DFT results

* Ga$_{2}$Cu$_{3}$Pd$_{4}$, (10-10) slab, slab thickness of about 7 Å, indexed in the ordered cell, Cu atoms nearest the surface replaced with Mn: HISS (remark: doubtful) near-E$_{F}$ spin polarization 4.82 %
* VHf$_{2}$Ba$_{3}$O$_{9}$ (P-3m1, trigonal), neutral vacancy on the O sublattice (next to 2 Hf), 30 atoms per supercell: PBEsol near-E$_{F}$ spin polarization 92.54 %, net spin magnetisation per cell 3.997 μB, largest single-site spin moment (m$_{max}$) 1.183 μB